## tetragonal rutile SnO₂, point defect In_Sn, charge +1, spin 1, about C2v symmetry, nucleus: In with 6 O at 2.06 to 2.31 Å, part of the defect, 2.3 Å from the atom with the most spin
HSE06 results
remark: the isotropic part lacks core polarization
principal ¹¹⁵In hyperfine coupling constant of smallest magnitude: -43.2 MHz
A(¹¹⁵In) principal value (second largest in magnitude): -43.8 MHz
largest-magnitude principal value of the ¹¹⁵In hyperfine tensor: -46.8 MHz

## zincblende InP, (V_P–Hᵢ) defect complex, charge +1, spin 1/2, about Cs symmetry, nucleus: In with 4 P at 2.55 to 2.56 Å, 4.23 Å from the atom with the most spin, mean of 2 alike
HSE06 results
remark: this charge is never the stable one; the isotropic part lacks core polarization
principal ¹¹⁵In hyperfine coupling constant of smallest magnitude: 127 MHz
A(¹¹⁵In) principal value (second largest in magnitude): 130 MHz
largest-magnitude principal value of the ¹¹⁵In hyperfine tensor: 152 MHz